Calculated properties

According to ωB97M-V//r²SCAN+rVV10, the reaction O-H* + Al(iBu)3 → O-Al(iBu)2* + isobutane (Al(iBu)3 = triisobutylaluminium) on methylated a-SiO2 (SiOCH model) with 2.8 Si-CH3 and 1.4 OH per nm² (in-plane cell area 1.45 nm²) (remark: r2SCAN+rVV10 missed its lab check on barriers; one patch of a glass that a learned potential made; the slab may have a lower form) has a transition-state energy (relative to the separated reactants) of -0.95 eV.